DFT results

Within r2SCAN meta-GGA, Co occupying a Si site at the coincidence-site-lattice Σ5 (310)[001] symmetric tilt boundary in fluorite CoSi₂ (most stable site, one antisite atom per 0.89 nm²) is found to have a d_min(Co-Si) at the antisite atom of 2.26 Å, a d_min(Co-Co) from the antisite atom of 2.51 Å, a q_Bader(Co antisite) of -0.35 e, a Hirshfeld atomic magnetic moment of the Co antisite atom of 0.00 Bohr magnetons and a Voronoi volume at the Co antisite site of 12.3 Å³.